Calculated properties

## trigonal Mo₂B (P3̄1m)
MS-PBEl results
formation energy: -0.1 eV per atom
experiment: Mo2B (tetragonal, I4/mcm): formation enthalpy = -106.8 kJ/mol

## monoclinic VTeCl (C2/m)
r2SCAN+D3(BJ) results
atomic volume: 22 Å^3/atom

## orthorhombic WHfO₄ (Imm2)
PBEsol results
average DOS within approximately ±0.2 eV of the Fermi level: 0.526 states/eV per atom
polycrystalline shear modulus in the Voigt-Reuss-Hill approximation: 13.64 GPa
Hill Young's modulus EH: 39.57 GPa
Poisson's ratio (Hill): 0.451
longitudinal wave speed cL in a polycrystal: 5.047 km/s
transverse sound velocity vt of the polycrystalline aggregate: 1.505 km/s

## tetragonal InAl₄N₂As₃ (I4̄m2)
HSE06 results
min. optical phonon freq. at Γ (imag. as negative): 49.93 cm-1

## tetragonal Zr₃Sc₃Ru₂Pd₄ (I4/mmm)
PBEsol results
elastic tensor component C33: 199.9 GPa
elastic tensor component C44: 55.39 GPa
Poisson's ratio (Hill): 0.347
longitudinal wave speed cL in a polycrystal: 5.148 km/s
transverse sound velocity vt of the polycrystalline aggregate: 2.494 km/s
θD from the mean sound velocity: 322.6 K

## monoclinic PdTeO₄ (C2/c)
PBEsol results
polycrystalline shear modulus in the Voigt-Reuss-Hill approximation: 19.91 GPa
Hill Young's modulus EH: 49.63 GPa
Poisson's ratio (Hill): 0.246
longitudinal wave speed cL in a polycrystal: 3.400 km/s
transverse sound velocity vt of the polycrystalline aggregate: 1.973 km/s
θD from the mean sound velocity: 258.0 K

## cubic MgY₂O₄ (Fd3̄m)
r2SCAN results
frequency of the highest optical mode at Γ in the computed cell: 554.3 cm-1

## Heusler MnFe₂Si, +0.75% axial strain in the [001] direction
HSE06 results
average DOS within approximately ±0.2 eV of the Fermi level: 0.525 states/eV per atom
spin polarisation of the electronic states near the Fermi level: -49.31 %
maximum local spin moment: 3.496 μB

## monoclinic ordered CdS₀.₅Se₀.₂₅Te₀.₂₅ (Cm)
MACE-MPA-0 (machine-learned potential) results
min. optical phonon freq. at Γ (imag. as negative): 34.36 cm-1

## orthorhombic ordered Al₀.₅Ga₀.₅OCl (Pmm2)
HSE06+D3 results
remark: without LO-TO splitting
highest Γ-point phonon frequency: 778 cm-1

## rhombohedral HfNiSi₄ (R3̄m)
PBEsol results
remark: without LO-TO splitting
highest Γ-point phonon frequency: 416 cm-1

## Al5N3As2 (R3m), on the lattice of Ga5N3As2
HSE06 results
computed band gap: 0.0 eV

## In4AuSb5 (Imm2)
PBEsol results
formation energy: 0.0 eV per atom

## trigonal KGeAs (P3m1)
PBEsol+D3 results
formation energy: -0.3 eV per atom

## tetragonal ordered In₀.₂₅Al₀.₇₅Sb (I4̄2m), +2% (100) biaxial strain
r2SCAN results
E_strain: 5.987 meV/atom
average in-plane stress (tensile positive): 1.525 GPa

## cubic Ca₂Si (Fm3̄m)
rMGGAC results
computed band gap: 0.9 eV
experiment: Ca2Si (Pnma): band gap = 0.9 eV (298 K, from conductivity slope or optical absorption edge, not stated which)

## tetragonal AgGa₅S₄Se₄ (P4̄2m)
PBEsol results
elastic tensor component C33: 49.92 GPa
elastic tensor component C44: 20.23 GPa
frequency of the highest optical mode at Γ in the computed cell: 349.0 cm-1
Poisson's ratio (Hill): 0.289
longitudinal wave speed cL in a polycrystal: 3.785 km/s
transverse sound velocity vt of the polycrystalline aggregate: 2.061 km/s

## trigonal ordered AlP₀.₅Sb₀.₅ (P3m1), +3% (0001) biaxial strain
r2SCAN results
min. optical phonon freq. at Γ (imag. as negative): 77.10 cm-1

## TiMoCu (P4/nmm)
r2SCAN results
electron-phonon resistivity at 300 K: 13 μΩ cm

## monoclinic Cu₂HgGeS₂Te₂ (C2)
r2SCAN results
remark: doubtful: the gap is so narrow that the bands may be crossed or inverted
computed band gap: 0.1 eV

## hexagonal Sc₂PBi (P6₃/mmc), +1.5% (112̄0) biaxial strain
HSE06 results
computed band gap: 0.0 eV

## L12 Ni₃Pd (Pm3̄m)
HSE06 results
atomic volume: 13 Å^3/atom

## trigonal NiSe₂ (P3̄m1), +2.4% biaxial strain in (0001), no Poisson relaxation
rVV10 results
min. optical phonon freq. at Γ (imag. as negative): 108.2 cm-1

## tetragonal NbPd₅Zn (P4/mmm)
HSE06 results
elastic tensor component C33: 204.0 GPa
elastic tensor component C44: 89.87 GPa
Poisson's ratio (Hill): 0.296
longitudinal wave speed cL in a polycrystal: 4.992 km/s
transverse sound velocity vt of the polycrystalline aggregate: 2.685 km/s
θD from the mean sound velocity: 356.9 K